Calculated properties

ωB97M-V/C-PCM//B3LYP-D4 predicts that Si–O bond scission by H2PO4⁻(aq) in the As-doped oxide cluster model Si(OH)3-OAs(OH)2 (3 further explicit waters, etchant at 1 mol/L, associative path) (remark: this method missed its lab check; the change with temperature is unreliable) has a log10 of the Eyring rate constant per bond (s⁻¹) at 80 °C and 1 M etchant of 4.0 and a log10 of the Eyring rate constant per bond (s⁻¹) at 160 °C and 1 M etchant of 3.7. LC-ωPBE-D3(BJ)/SMD//B3LYP-D4 gives the aqueous cleavage of the Ta-O bond of TaO(OH)2-OTaO(OH)2 (a cluster model of Ta2O5) by HCl (3 further explicit waters, etchant at 1 mol/L, its parts already together, a path on which the metal first binds the new group) (remark: this method missed its lab check; the change with temperature is unreliable; rough, as its top isn't a saddle; the metal has fewer neighbors than in many solids, so may react far more easily than its film; the metal may hold too few waters; ωB97M-V's barriers on metals are below measured ones; forms with a further bridge, which can be much lower, were left out) a log10 of the per-bond transition state theory rate in s⁻¹ at 80 °C with 1 M preformed etchant complex of 2.8. LC-ωPBE-D3(BJ)/SMD//B3LYP-D4 predicts that the aqueous cleavage of the Ge-O bond of Ge(OGeH3)2(OH)-OGeH3 (a cluster model of GeO2) by H2O2 (keeping its O-O bond) (3 further explicit waters, etchant at 1 mol/L, associative path) (remark: this method missed its lab check; the change with temperature is unreliable) has a log10 of the Eyring rate constant per bond (s⁻¹) at 80 °C and 1 M etchant of 0.2. r²SCAN-D4/SMD//B3LYP-D4 gives the oxidation of the Si-Si bond in the silicon cluster model SiHF2-SiH3 by aqueous H2O2/HCl (3 further explicit waters, etchant at 1 mol/L, its parts already together, multistep oxidation) (remark: this method missed its lab check; the change with temperature is unreliable) a log10 of the per-bond transition state theory rate in s⁻¹ at 80 °C with 1 M preformed etchant complex of 5.8. PBE0-D3(BJ)/SMD//B3LYP-D4 gives Si–C scission (cluster: Si(OH)3-CH3, model for: low-k OSG, etchant: aq. HF2⁻) (4 further explicit waters, etchant at 1 mol/L, associative path) (remark: this method missed its lab check; the change with temperature is unreliable) a log10 of the Eyring rate constant per bond (s⁻¹) at 80 °C and 1 M etchant of -11.6. ωB97M-V/SMD//B3LYP-D4 predicts that the aqueous cleavage of the Si-O bond of Si(OH)3-OZr(OH)3 (a cluster model of a silicate of Zr) by water (helped by H3PO4) (3 further explicit waters, etchant at 1 mol/L, associative path) (remark: this method missed its lab check; the metal has fewer neighbors than in many solids, so may react far more easily than its film; the metal may hold too few waters; forms with a further bridge, which can be much lower, were left out) has a log10 of the Eyring rate constant per bond (s⁻¹) at 25 °C and 1 M etchant of -1.2. r²SCAN-D4/SMD//B3LYP-D4 predicts that the aqueous oxidation of the Si-Si bond of Si(SiH3)3-SiH3 (a cluster model of silicon) by H2O2 with HF (3 further explicit waters, etchant at 1 mol/L, its parts already together, multistep oxidation) (remark: this method missed its lab check; the change with temperature is unreliable) has a log10 of the per-bond transition state theory rate in s⁻¹ at 80 °C with 1 M preformed etchant complex of -1.7. ωB97M-V/C-PCM//B3LYP-D4 gives the aqueous oxidation of the Si-Si bond of SiH3-SiH3 (a cluster model of silicon) by HO2⁻ (2 further explicit waters, etchant at 1 mol/L, multistep oxidation) (remark: this method missed its lab check; the change with temperature is unreliable) a log10 of the Eyring rate constant per bond (s⁻¹) at 80 °C and 1 M etchant of 4.6. PBE0-D3(BJ)/SMD//B3LYP-D4 gives the hydrolysis of the Ge–O bond of GeH3-OH in aqueous solution (3 further explicit waters, in pure water, associative path) (remark: this method missed its lab check; the change with temperature is unreliable) a log10 k (Eyring, per bond, k in s⁻¹, 80 °C, pure water) of -1.9 and a log10 k (Eyring, per bond, k in s⁻¹, 160 °C, pure water) of -0.6. r²SCAN-D4/SMD//B3LYP-D4 predicts that the scission of the B–O bond in the borosilicate glass model cluster B(OH)F-OSi(OH)3 by aqueous H2F3⁻ (3 further explicit waters, etchant at 1 mol/L, associative path) (remark: this method missed its lab check; the change with temperature is unreliable; rough, as its top isn't a saddle) has a log10 of the Eyring rate constant per bond (s⁻¹) at 80 °C and 1 M etchant of 7.0. PBE0-D3(BJ)/SMD//B3LYP-D4 predicts that oxidation of the Si-Si bond of SiH(SiH3)(OH)-SiH3 (Si cluster model) by H2O2(aq) with F⁻(aq) (3 further explicit waters, etchant at 1 mol/L, its parts already together, multistep oxidation) (remark: this method missed its lab check; the change with temperature is unreliable) has a log10 of the per-bond transition state theory rate in s⁻¹ at 80 °C with 1 M preformed etchant complex of 2.3. PBE0-D3(BJ)/SMD//B3LYP-D4 predicts that the oxidation of the Si–Si bond in the silicon cluster model SiH(SiH3)2-SiH3 by HO2⁻ in aqueous solution (no further explicit waters, etchant at 1 mol/L, multistep oxidation) (remark: this method missed its lab check; the change with temperature is unreliable; with so few waters the barrier may be far off) has a log10 of the Eyring rate constant per bond (s⁻¹) at 80 °C and 1 M etchant of 8.0. PBE0-D3(BJ)/SMD//B3LYP-D4 gives the aqueous oxidation of the Si-Si bond of Si(OH)3-SiH2PH2 (a cluster model of phosphorus-doped silicon) by H2O2 (3 further explicit waters, etchant at 1 mol/L, multistep oxidation) (remark: this method missed its lab check; the change with temperature is unreliable) a log10 of the Eyring rate constant per bond (s⁻¹) at 80 °C and 1 M etchant of -2.4. LC-ωPBE-D3(BJ)/SMD//B3LYP-D4 gives the cluster-model (Si10, H-capped, (111)-like) corner SiF-Si bond under oxidation by HO2⁻ in aqueous solution (3 further explicit waters, etchant at 1 mol/L, multistep oxidation) (remark: this method missed its lab check; the change with temperature is unreliable) a log10 of the Eyring rate constant per bond (s⁻¹) at 80 °C and 1 M etchant of 1.4. ωB97M-V/C-PCM//B3LYP-D4 gives the aqueous-phase germanium–silicon bond oxidation of GeH2(SiH3)-SiH3 (a model cluster for SiGe) with H2O2 as the oxidizing agent and H3O⁺ present (3 further explicit waters, etchant at 1 mol/L, its parts already together, one-step oxidation) (remark: this method missed its lab check; the change with temperature is unreliable; ωB97M-V's barriers for Ge and SiGe are far above those from measured etch rates) a log10 of the per-bond transition state theory rate in s⁻¹ at 80 °C with 1 M preformed etchant complex of -9.1. ωB97M-V/C-PCM//B3LYP-D4 predicts that the aqueous cleavage of the B-O bond of B(OH)2-OPO(OH)2 (a cluster model of borophosphosilicate glass) by H3PO4 (3 further explicit waters, etchant at 1 mol/L, associative path) (remark: this method missed its lab check; the change with temperature is unreliable; a lower path may exist) has a log10 of the Eyring rate constant per bond (s⁻¹) at 80 °C and 1 M etchant of 8.8 and a log10 of the Eyring rate constant per bond (s⁻¹) at 160 °C and 1 M etchant of 8.0. LC-ωPBE-D3(BJ)/SMD//B3LYP-D4 gives the aqueous oxidation of the Si-Si bond of Si(OH)F-Si on an edge of a ten-atom cage cut from silicon and capped with H, as on a (100) face (a cluster model of silicon) by H2O2 with HCl (3 further explicit waters, etchant at 1 mol/L, its parts already together, multistep oxidation) (remark: this method missed its lab check; the change with temperature is unreliable) a log10 of the per-bond transition state theory rate in s⁻¹ at 80 °C with 1 M preformed etchant complex of -1.4. r²SCAN-D4/SMD//B3LYP-D4 predicts that the aqueous cleavage of the Si-O bond of Si(OH)2-O in the ring Si(OH)2O(SiH2O) (a cluster model of strained SiO2) by two HF (3 further explicit waters, etchant at 1 mol/L, its parts already together, associative path) (remark: this method missed its lab check; the change with temperature is unreliable) has a log10 of the per-bond transition state theory rate in s⁻¹ at 80 °C with 1 M preformed etchant complex of 7.6. PBE0-D3(BJ)/SMD//B3LYP-D4 predicts that water attack on cluster-modeled SiCN (Si(NH2)3-N(CH3)SiH3) with Si-N bond rupture in aqueous solution (3 further explicit waters, in pure water, associative path) (remark: this method missed its lab check; the change with temperature is unreliable; ωB97M-V's Si-N barriers are far below those from measured etch rates) has a log10 k (Eyring, per bond, k in s⁻¹, 80 °C, pure water) of 0.0. PBE0-D3(BJ)/SMD//B3LYP-D4 gives Si-C scission of SiF3-CH2F by F⁻ in water, modelling a low-k film before or after plasma exposure (3 further explicit waters, etchant at 1 mol/L, associative path) (remark: this method missed its lab check; the change with temperature is unreliable) a log10 of the Eyring rate constant per bond (s⁻¹) at 80 °C and 1 M etchant of -4.6. ωB97M-V/C-PCM//B3LYP-D4 predicts that the cleavage of the Si–Ge bond by aqueous HF2⁻ in the Si(OH)2F-GeH3 cluster model of SiGe (3 further explicit waters, etchant at 1 mol/L, associative path) (remark: this method missed its lab check; the change with temperature is unreliable; ωB97M-V's barriers for Ge and SiGe are far above those from measured etch rates) has a log10 of the Eyring rate constant per bond (s⁻¹) at 80 °C and 1 M etchant of 5.9. r²SCAN-D4/SMD//B3LYP-D4 gives the aqueous-phase attack of the NH2O⁻ ion that cleaves the Si–N bond of Si(NH2)3-N(SiH3)2 (a cluster representing silicon nitride) (3 further explicit waters, etchant at 1 mol/L, associative path) (remark: this method missed its lab check; the change with temperature is unreliable; ωB97M-V's Si-N barriers are far below those from measured etch rates) a log10 of the Eyring rate constant per bond (s⁻¹) at 80 °C and 1 M etchant of 3.2. PBE0-D3(BJ)/SMD//B3LYP-D4 predicts that the aqueous cleavage of the Ti-O bond of Ti(OH)3-OTi(OH)3 (a cluster model of TiO2) by F⁻ (1 further explicit water, etchant at 1 mol/L, a path on which the metal first binds the new group) (remark: this method missed its lab check; the change with temperature is unreliable; the metal has fewer neighbors than in many solids, so may react far more easily than its film; the metal may hold too few waters; with so few waters the barrier may be far off; ωB97M-V's barriers on metals are below measured ones; forms with a further bridge, which can be much lower, were left out) has a log10 of the Eyring rate constant per bond (s⁻¹) at 80 °C and 1 M etchant of 5.9. ωB97M-V/C-PCM//B3LYP-D4 predicts that the aqueous cleavage of the Si-C bond of SiF3-CH2CH2SiH3 (a cluster model of SiC or SiCO) by F⁻ (3 further explicit waters, etchant at 1 mol/L, associative path) (remark: this method missed its lab check; the change with temperature is unreliable) has a log10 of the Eyring rate constant per bond (s⁻¹) at 80 °C and 1 M etchant of -5.8. ωB97M-V/C-PCM//B3LYP-D4 gives the aqueous cleavage of the Si-Sb bond of SiH2(OH)-SbH2 (a cluster model of antimony-doped silicon) by HF with H3O⁺ (3 further explicit waters, etchant at 1 mol/L, its parts already together, associative path) (remark: this method missed its lab check; the change with temperature is unreliable) a log10 of the per-bond transition state theory rate in s⁻¹ at 80 °C with 1 M preformed etchant complex of -1.3. r²SCAN-D4/SMD//B3LYP-D4 gives the aqueous oxidation of the Si-Si bond of SiH(OH)-Si on an edge of a ten-atom cage cut from silicon and capped with H, as on a (100) face (a cluster model of silicon) by H2SO5 (3 further explicit waters, etchant at 1 mol/L, its parts already together, multistep oxidation) (remark: this method missed its lab check; the change with temperature is unreliable) a log10 of the per-bond transition state theory rate in s⁻¹ at 80 °C with 1 M preformed etchant complex of 0.2 and a log10 of the per-bond transition state theory rate in s⁻¹ at 130 °C with 1 M preformed etchant complex of 0.5. ωB97M-V/C-PCM//B3LYP-D4 predicts that the wet-etch scission of the Si-O bond in the silicon oxynitride cluster Si(NH2)(OH)2-OSiH3 by HF plus H3PO4 (3 further explicit waters, etchant at 1 mol/L, its parts already together, associative path) (remark: this method missed its lab check; the change with temperature is unreliable; probably overstates the barrier, as another protonated group would leave first) has a log10 of the per-bond transition state theory rate in s⁻¹ at 80 °C with 1 M preformed etchant complex of 3.0 and a log10 of the per-bond transition state theory rate in s⁻¹ at 160 °C with 1 M preformed etchant complex of 4.8. ωB97M-V/C-PCM//B3LYP-D4 predicts that the aqueous oxidation of the Si-H bond of Si(OSiH3)2(SiH3)-H (a cluster model of silicon's native oxide) by ClO⁻ (3 further explicit waters, etchant at 1 mol/L, multistep oxidation) (remark: this method missed its lab check; the change with temperature is unreliable; only the oxidant's O transfer was searched, and its Cl transfer may be much faster) has a log10 of the Eyring rate constant per bond (s⁻¹) at 80 °C and 1 M etchant of 1.4. r²SCAN-D4/SMD//B3LYP-D4 gives the HO2⁻-mediated scission of Ta-N in TaO(OH)2-NHTaO(OH)2 (oxidised-surface cluster model of Ta nitride) in water, without breaking the O-O bond of HO2⁻ (3 further explicit waters, etchant at 1 mol/L, a path on which the metal first binds the new group) (remark: this method missed its lab check; the change with temperature is unreliable; the metal has fewer neighbors than in many solids, so may react far more easily than its film; the metal may hold too few waters; ωB97M-V's barriers on metals are below measured ones; forms with a further bridge, which can be much lower, were left out) a log10 of the Eyring rate constant per bond (s⁻¹) at 80 °C and 1 M etchant of 4.0. ωB97M-V/C-PCM//B3LYP-D4 predicts that the splitting of Si(OSiH3)3-OSiH3 (model cluster for SiO2) at its Si–O bond by the OH⁻ anion together with the N(CH3)4⁺ cation in aqueous medium (3 further explicit waters, etchant at 1 mol/L, its parts already together, associative path) (remark: this method missed its lab check; the change with temperature is unreliable) has a log10 of the per-bond transition state theory rate in s⁻¹ at 80 °C with 1 M preformed etchant complex of 3.7. r²SCAN-D4/SMD//B3LYP-D4 predicts that the aqueous oxidation of the Si-H bond of Si(CH3)3-H (a cluster model of hydrogen-rich SiC or SiCO) by H2O2 (3 further explicit waters, etchant at 1 mol/L, one-step oxidation) (remark: this method missed its lab check; the change with temperature is unreliable; B3LYP-D4 and ωB97M-V disagree, so the saddle may be misplaced) has a log10 of the Eyring rate constant per bond (s⁻¹) at 80 °C and 1 M etchant of -1.8. LC-ωPBE-D3(BJ)/SMD//B3LYP-D4 gives water attack on cluster-modeled SiO2 (Si(OH)F2-OSiH3) with Si-O bond rupture in aqueous solution (no further explicit waters, etchant at 1 mol/L, associative path) (remark: this method missed its lab check; the change with temperature is unreliable) a log10 k (Eyring, per bond, k in s⁻¹, 80 °C, pure water) of -5.5 and a log10 k (Eyring, per bond, k in s⁻¹, 160 °C, pure water) of -3.1.